Compound  Symmetry  Method  Result
Mg(OH)F  Pnma  r²SCAN  number of electrons in occupied 2p states per O atom 5.3; band center ε_2p − E$_{VBM}$ of occupied O states -2.14 eV; number of electrons in occupied 1s states per H atom 0.3; band center ε_1s − E$_{VBM}$ of occupied H states -5.16 eV; number of electrons in occupied 2p states per F atom 5.8; band center ε_2p − E$_{VBM}$ of occupied F states -3.55 eV
C7H6N4S3  P21  r2SCAN+rVV10  electron effective mass 3.70 m₀
RbAsP$_{2}$O$_{8}$  #147  r²SCAN  E$_{hull}$ 0.0 meV per atom; cohesive energy of the solid 4.82 eV per atom; mass per unit volume 3.54 g/cm3
C$_{9}$H$_{12}$N$_{4}$S$_{2}$  #43  r2SCAN+rVV10  number of electrons in occupied 3p states per S atom 4.5; band center ε_3p − E$_{VBM}$ of occupied S states -1.87 eV